Computed values

Task: estimate the CCSD(T)//ωB97X-D3(BJ) result for gaseous C2F6 (name: hexafluoroethane) (remark: not checked against measurements; the ion is at best metastable).
Answer: EA (adiabatic, highly elongated anion geometry) -1.07 eV and anion VDE (highly stretched anion) 2.51 eV

Task: estimate the r2SCAN-D4//ωB97X-D3(BJ) result for gaseous RhCp(cod) (name: (1,5-cyclooctadiene)(cyclopentadienyl)rhodium) (remark: not checked against measurements; the ion is at best metastable).
Answer: electron affinity E(optimized neutral) − E(optimized anion) -0.15 eV and negative-ion vertical detachment energy 0.26 eV

Task: estimate the ωB97M-V//ωB97X-D3(BJ) result for gaseous CH2FO (name: fluoromethoxy radical).
Answer: electron affinity E(optimized neutral) − E(optimized anion) 2.44 eV

Task: estimate the B2GP-PLYP-D3(BJ)//ωB97X-D3(BJ) result for gaseous AuMe3(PMe3) (name: trimethyl(trimethylphosphine)gold) (remark: not checked against measurements; the ion is at best metastable; a dipole-bound anion wouldn't show in this basis).
Answer: adiabatic electron affinity (AEA) with the anion as a loose complex of fragments -0.30 eV